Calculated properties

Calculations on neutral F at an interstitial site in K₄H₂ClBr (P2/m) (32-atom cell) with DFT-r2SCAN yield a maximum displacement of a host atom from its unrelaxed position of 2.845 Å.

Calculations on neutral N at an interstitial site in Bi₅PtSr₈ (I4̄) (28-atom cell) with DFT-r2SCAN yield a maximum displacement of a host atom from its unrelaxed position of 1.450 Å.

With DFT-PBEsol, we obtain for a neutral Li interstitial in FrOsF6 (R-3) (24-atom cell) a maximum displacement of a host atom from its unrelaxed position of 0.729 Å.

With DFT-r2SCAN, we obtain for a neutral native Na interstitial in WNaCs₂F₆ (Fm3̄m) (30-atom cell) a maximum displacement of a host atom from its unrelaxed position of 0.655 Å.